DFT results

## intermetallic Ta3Ni (Pm-3n)
MACE-MPA-0 (machine-learned potential) results
remark: without LO-TO splitting
top optical phonon: 117 cm-1

## Si2H2Cl4 (P21/c)
rVV10 results
remark: without LO-TO splitting
top optical phonon: 2212 cm-1

## In2AlPAs2 (P3m1)
PET-OMat-S+D3(BJ) (machine-learned potential) results
remark: without LO-TO splitting
top optical phonon: 373 cm-1

## intermetallic FeCo3Ni3 (Cm)
EAM (force field) results
remark: without LO-TO splitting
top optical phonon: 289 cm-1

## CsMnRuO6 (P-31m)
PET-OMat-S (machine-learned potential) results
remark: without LO-TO splitting
top optical phonon: 658 cm-1

## Ag3PSe4 (P-43m)
SG4 results
remark: without LO-TO splitting
top optical phonon: 355 cm-1

## CH3N3O2Se (P-1), at 8 GPa
r2SCAN+D3(BJ) results
remark: without LO-TO splitting
top optical phonon: 3250 cm-1

## intermetallic TaMo6 (R-3m)
EAM (force field) results
remark: without LO-TO splitting
top optical phonon: 248 cm-1

## C12H14N4O6Zn (P-1), at 0.5 GPa
r2SCAN+D3(BJ) results
remark: without LO-TO splitting
top optical phonon: 3429 cm-1

## intermetallic Mn3NbFe2 (P4/mmm)
SevenNet-0 (machine-learned potential) results
remark: doubtful: it relaxed to a cell whose proportions differ from the given one's by over 8%; without LO-TO splitting
top optical phonon: 257 cm-1

## C7H3IN4 (P21)
rVV10 results
remark: without LO-TO splitting
top optical phonon: 3139 cm-1

## intermetallic Pd4CoNi4 (I4/mmm)
EAM (force field) results
remark: without LO-TO splitting
top optical phonon: 244 cm-1